Computed values

- clean Mo(110) vs. amorphous TiO₂ with 4.1 OH/nm², initial uptake of Mo(CO)6 with no inhibitor, 10 Pa precursor partial pressure: transition-state theory on rev-vdW-DF2//r2SCAN+rVV10 (no better than guessing on published processes) (remark: this method missed its lab check on sticking probabilities; first steps on ideal surfaces, not a film's selectivity; one patch of a glass that a learned potential made; this approach missed its lab check on selectivity; uptake on Mo(110) may be too high) log10(R_Mo(110)/R_TiO₂) for uptake at 150 °C 14.4, log10(R_Mo(110)/R_TiO₂) for uptake at 250 °C 12.4, log10(R_Mo(110)/R_TiO₂) for uptake at 350 °C 11.1